formula & system & method & z(Ni) − z(top atoms of clean surface) [angstrom] & displacement Δr of Ni from its nominal lattice site [angstrom] & r(Ni–nearest Ti) [angstrom] & Bader net atomic charge Q(Ni) [e] & largest atomic displacement in the host lattice [angstrom] \\
\hline
substitutional Ni on a top-layer N site of the TiN(100) surface & Ni does not stay on-site when relaxed & rev-vdW-DF2 & 0.95 & 0.95 & 2.48 & -0.94 & 0.13 \\